Simulation summary

formula  theory  remark  0 K thermochemical limit for the reaction [eV]
loss of Cl⁻ from SnCl3(NSi2H6) on gas-phase electron attachment to leave neutral SnCl2(NSi2H6)  B2GP-PLYP-D3(BJ)//ωB97X-D3(BJ)  not checked against measurements  0.08
the gas-phase ion-pair formation e⁻ + TaH4 → TaH3⁺ + H⁻ + e⁻  B2GP-PLYP-D3(BJ)//ωB97X-D3(BJ)  not checked against measurements  10.17
gas-phase dissociative electron attachment e⁻ + Se(SiMe3) → Se⁻ + SiMe3  B2GP-PLYP-D3(BJ)//ωB97X-D3(BJ)  not checked against measurements  1.49
loss of F⁻ from SF2Br on gas-phase electron attachment to leave neutral SFBr  CCSD(T)//ωB97X-D3(BJ)  not checked against measurements  -1.38